DFT results

* one Re atom on free-standing monolayer 1H-NbS2 with two S vacancies, one in each face and as close as they can be: rev-vdW-DF2 (remark: not checked against measurements) cross-layer diffusion barrier starting at the landing site 2.04 eV
* orthorhombic rhodium silicide (RhSi) in Pnma, Si-site Ni (Ni_Si): r²SCAN net Bader charge of nickel 0.18 e, local magnetic moment on Ni 1.10 Bohr magnetons, trace of the relaxation volume tensor 0.2 Å³, minimum Ni-Si distance 2.49 angstrom, minimum Ni-Rh distance 2.51 angstrom
* the aqueous equilibrium [Ce(C10H12N2O8)(H2O)2]⁻ ⇌ [Ce(C10H12N2O8)(OH)]²⁻ + H2O + H⁺, ligand, in any protonation state: ethylenediaminetetraacetate: PBE0-D3(BJ)/SMD//B3LYP-D4 with no outer waters and a literature proton hydration energy (remark: the same calculation in ωB97M-V/SMD missed its lab check; the method's mean absolute error on like measurements is 4.1 log units) pKa value at 25 °C 13.7
* otherwise H-covered diamond(110), reaction BH2* → BH* + H* (decomposition of an adsorbed fragment; the group's H moves to a surface C atom that is bonded to its site) at two bonded surface atoms (C-BH2 and bare C), 1.07 nm² cell: r2SCAN+rVV10 (remark: other bonds change too; the surface rearranged as it relaxed; charges from the smooth valence density) transition-state Bader charge of the reacting carbon atom -0.14 e, transition-state Bader charge of the reacting boron atom 1.48 e, transition-state Bader charge of the reacting hydrogen atom -0.33 e
* bare monoclinic HfO2(001), O atom (in C6H15O3Si; bonded to C and Si, and to Hf of the surface; O-C 1.45 Å, O-Si 1.63 Å, O-surface Hf 2.68 Å) of reacted Si(OEt)4 (split into C6H15O3Si (on Hf and O) and C2H5O (on Hf)), coverage 0.95 per nm²: PBEsol ΔSCF on r2SCAN+rVV10 geometries (remark: not checked against measurements; the surface is metastable, as it has a lower form; other products may be lower) binding-energy shift ΔEb of the O 1s photoelectron line from that of O bound to C and Si in gaseous tetraethyl orthosilicate (TEOS) 1.15 eV
* A-type La₂O₃, F-Zr pair (F_O–Zr_La), charge +1, spin 1/2, on the O site with 6 La at a mean 2.73 Å, about C1 symmetry, nucleus: Zr with 5 O at 2.06 to 2.16 Å, part of the defect and with the most spin: PBEsol on HSE06 geometries (remark: hardly checked against measurements for such a metal; much of the isotropic part may be the PAW potential's error; the isotropic part is numerically unsure by about 3 MHz; the orbital term is left out, and may be large; the isotropic part lacks core polarization) isotropic hyperfine parameter a for zirconium-91 -46.3 MHz
* InGaZnO4 in P2/m, W on In's site next to a vacancy of Zn, Ga and Zn ordered in rows, charge 0, spin 1/2, on the In site with 6 O at a mean 2.19 Å, about C1 symmetry, nucleus: In with 6 O at 2.16 to 2.21 Å, 3.48 Å from the atom with the most spin: PBEsol on HSE06 geometries (remark: sensitive to the k-mesh; rough, as it's sensitive to the k-mesh; the isotropic part lacks core polarization) ¹¹⁵In isotropic hyperfine constant 149 MHz, anisotropic ¹¹⁵In hyperfine interaction constant b (A∥ = a + 2b) 2.07 MHz
* CH₃* → CH₂* + H* step on the (001) face of Al/Cu-terminated η2-CuAl, indexed with b < c < a: harmonic transition-state theory on optB88-vdW//rev-vdW-DF2 (remark: the same calculation in rev-vdW-DF2 missed its lab check on barriers) log10 k_fwd (s⁻¹) at 200 °C -5.3, log10 k_fwd (s⁻¹) at 300 °C -2.2, log10 k_fwd (s⁻¹) at 400 °C -0.1, log10 of the reverse rate constant in s⁻¹ at 300 °C, per site at unit coverages 0.9
* interstitial Li in amorphous Ru₄₆W₂₈N₂₆, relaxed from the largest voids, site-averaged: r²SCAN (remark: this method missed its lab check; a learned potential made the glass; the glass settled further at some sites; single hops understate the barrier to diffusion) minimum migration energy for one hop 1.13 eV, E_sol at the saddle point of the easiest hop, referenced to bulk Li 0.23 eV
* gallium arsenide (GaAs), N-Sn pair (N_As–Sn_Ga), charge 0, spin 1/2, about C3v symmetry, nucleus: Sn with 1 N at 2.37 Å and 3 As at 2.67 to 2.68 Å, part of the defect, 2.37 Å from the atom with the most spin: HSE06 (remark: the isotropic part lacks core polarization) A(¹¹⁹Sn) principal value (smallest in magnitude) -8514 MHz, A(¹¹⁹Sn) principal value (middle in magnitude) -8514 MHz, principal ¹¹⁹Sn hyperfine coupling constant of largest magnitude -8596 MHz
* layered hexagonal phase of ZnO with indium on 8.33% of the cation sites and a compensating cation-vacancy concentration of 4.17% of those sites, constrained to stay flat, fully relaxed, single Zn₄₂In₄O₄₈ SQS: r²SCAN (remark: not checked against measurements) a-axis lattice parameter 3.444 angstrom, cell length c 4.506 angstrom
* tetragonal ordered In₀.₅Al₀.₅P in P4̄m2, In-site Re (Re_In): r²SCAN closest rhenium–phosphorus distance, charge state -1 2.33 angstrom, Re dopant offset from the lattice site at q = -1 0.02 angstrom
* Si, Au-Te pair (Au_Si–Te_Si), charge -1, atom: Au with 3 Si at 2.34 Å and 1 Te at 2.71 Å, part of the defect: r2SCAN ΔSCF (remark: such values missed their lab check, which had only other elements; the reference defect: the ground state's spin is unsure; one k-point can split like atoms by about 0.3 eV; the frozen core may make Au's shifts too large) Au 4f initial-state CLS vs. Au_Si (q = -1) -0.92 eV
* hexagonal titanium boride (TiB₂) in P6/mmm, Ti-site Ta (Ta_Ti), rich limits from the elemental reference phases or the onset of spontaneous vacancy formation, neglecting secondary compound phases: RPBE on r2SCAN geometries (remark: not checked against measurements; may not be converged with the cell's size) Ta impurity formation energy in the Ti-rich limit, referenced to bulk Ta 0.71 eV, Ta impurity formation energy in the B-rich limit, referenced to bulk Ta -2.39 eV
* amorphous In-Ga-Zn oxide (In:Ga:Zn = 1:3:6), O atom (bonded to 2 Ga and 1 Zn; 2.42 Å from the defect) at interstitial H (charge -1; as H on metal; nearest metals Zn at 1.7 Å, Ga at 1.9 Å, Ga at 2.8 Å, In at 2.8 Å and Zn at 2.9 Å): r²SCAN (remark: such values missed their lab check; a learned potential made the glass; usually not the lowest form at this charge) nuclear quadrupole coupling constant C_Q of ¹⁷O 3.76 MHz, electric-field-gradient (EFG) asymmetry η 0.17
* cubic cobalt silicide (CoSi) in P2₁3, unsupported (110) film with a thickness of 0.62 nm, made, 12 atomic planes, Si termination top and bottom (cut 0.58 Å above the next Co/Si plane), top face with an ordered F layer of 3.7 nm⁻², 300 K, I ∥ [11̄0]: PBEsol on rescaled r2SCAN geometries (remark: not checked against measurements; functionals differ widely on its moments) ballistic conductance per unit width G/W 3.03 G₀/nm, conductance per unit cross-section in the ballistic limit 0.379 ×10¹⁵ S/m², ratio of ballistic conductance per cross-sectional area to that of the bulk 4.98, σ/σ_bulk (same constant τ) 5.49, majority-spin fraction of the ballistic conductance 64 %, ballistic conductance ratio G/G_clean (same crystallographic direction) 0.962